We ran RPBE on orthorhombic Pd3In2P(010) surface (Cmcm) and found that its DFT-RPBE adsorption energy Ead of molecularly adsorbed H2O is -0.24 eV.